When NbN (phase not stated) is measured, the formation enthalpy is -56.2 kcal/mol (298 K). WC gives WC-type NbN (P-6m2, hexagonal) (remark: doubtful: it includes the strain energy of another functional's geometry) an enthalpy of formation of -1.55 eV atom⁻¹.

Experimentally, GaAgTe2 (I-42d) has a formation enthalpy of -119.6 kJ/mol (298 K, EMF). DFT (LDA) gives GaAgTe2 (P-421m) an enthalpy of formation of -0.03 eV atom⁻¹.